First-principles data

At the HSE06 hybrid DFT level, the (110) surface of NiBiO4 (I41md) (7.1 Å film) shows a calculated band gap of 1.49 eV.

At the HSE06 hybrid DFT level, the (110) face of gallium(II) oxide (Imm2) (t_film = 5.8 Å) shows a calculated band gap of 0.00 eV.

At the HSE03 level, a slab model of the (100) surface of GaAgSc (~9 Å thick ({11-20} of the parent hexagonal lattice), outermost Ag replaced by Au) shows a calculated band gap of 0.00 eV.

At the r2SCAN meta-GGA level, Pd4Fr8SbAs3 (Imm2) shows a calculated band gap of 0.00 eV.

According to HSE06 hybrid DFT, Nb4Mn4Ni4AlGa3 (P-43m) has a calculated band gap of 0.00 eV.

At the HSE06 hybrid DFT level, SnLi2K2Te4 (Fmm2) shows a calculated band gap of 1.71 eV.

At the AM05 level, rock-salt cobaltous oxide (Fm-3m) shows a calculated band gap of 0.00 eV.

According to HSE06 hybrid DFT, In5Te2Se2S (R3m) has a calculated band gap of 0.00 eV.

At the DFT-LDA level, the (100) surface of BaMgAg (I4/mmm) (4.7 Å film) shows a calculated band gap of 0.00 eV.

At the HSE12 level, the (11-20) face of SnIn (P-6m2) (t_film = 4.9 Å) shows a calculated band gap of 0.00 eV. In the lab, bulk SnIn (phase not stated) shows a band gap of 0 eV (a metal, no gap).

According to DFT (PBEsol), the (100) face of RhV7 (I4/mmm) (t_film = 8.4 Å) has a calculated band gap of 0.00 eV.

At the PBEsol+D3(BJ) level, the (110) face of La2STe2 (Cmc2_1) (t_film = 8.7 Å) shows a calculated band gap of 1.14 eV.

According to HSE06 hybrid DFT, Al12Si (Im-3) has a calculated band gap of 0.00 eV.

According to HSE06 hybrid DFT, GaHg2CsSe4 (I222) has a calculated band gap of 2.38 eV.

At the HSE12s level, Al3Cu2 (P-3m1) shows a calculated band gap of 0.00 eV.

According to r2SCAN meta-GGA, CoAuAgSn2 (P3m1) has a calculated band gap of 0.00 eV.